With RPBE on rescaled r²SCAN geometries, we obtain for the Al_Mo-B_i pair in molybdenum in Im-3m (supercell with 108 lattice sites) (remark: not checked against measurements; too high if a lone guest has a lower form; the interaction reaches far, so further shells and periodic images may matter; only an order of magnitude, with no vibrational entropy) a log10 of the equilibrium pairing constant (the pairs' concentration over the product of the lone atoms', all per host atom, in dilute solution at 100 °C) of 4.8 and a log10 of the equilibrium pairing constant (the pairs' concentration over the product of the lone atoms', all per host atom, in dilute solution at 400 °C) of 2.9.

With r2SCAN, we obtain for a pair of carbon and oxygen interstitials in tungsten in Im-3m (supercell with 108 lattice sites) (remark: not checked against measurements; the interaction reaches far, so further shells and periodic images may matter; only an order of magnitude, with no vibrational entropy) a log10 of the equilibrium pairing constant (the pairs' concentration over the product of the lone atoms', all per host atom, in dilute solution at 100 °C) of 8.1 and a log10 of the equilibrium pairing constant (the pairs' concentration over the product of the lone atoms', all per host atom, in dilute solution at 400 °C) of 4.6.

With PBEsol on rescaled r²SCAN geometries, we obtain for the Ti-B pair (Ti on Ru's site and interstitial B) in Ru in P63/mmc (96-site supercell) (remark: not checked against measurements; only an order of magnitude, with no vibrational entropy) a log10 of the equilibrium pairing constant (the pairs' concentration over the product of the lone atoms', all per host atom, in dilute solution at 100 °C) of 3.3 and a log10 of the equilibrium pairing constant (the pairs' concentration over the product of the lone atoms', all per host atom, in dilute solution at 400 °C) of 2.4.

Calculations on the complex of substitutional Ru_Al with off-centre F_Al in aluminum in Fm-3m (supercell with 108 lattice sites) with RPBE on rescaled r²SCAN geometries (remark: not checked against measurements; may include binding to the vacancy beside F; may not be converged with the k-mesh; only an order of magnitude, with no vibrational entropy) yield a log10 of the equilibrium pairing constant (the pairs' concentration over the product of the lone atoms', all per host atom, in dilute solution at 100 °C) of 2.0 and a log10 of the equilibrium pairing constant (the pairs' concentration over the product of the lone atoms', all per host atom, in dilute solution at 400 °C) of 1.4.

Calculations on the substitutional In-Ni pair (both on Ag sites) in silver in Fm-3m (supercell with 108 lattice sites) with PBEsol on rescaled r²SCAN geometries (remark: not checked against measurements; only an order of magnitude, with no vibrational entropy) yield a log10 of the equilibrium pairing constant (the pairs' concentration over the product of the lone atoms', all per host atom, in dilute solution at 100 °C) of 2.4 and a log10 of the equilibrium pairing constant (the pairs' concentration over the product of the lone atoms', all per host atom, in dilute solution at 400 °C) of 1.9.